Simulation summary

Within MS2, TaCr [Pm-3m] is found to have a calculated band gap of 0.00 eV.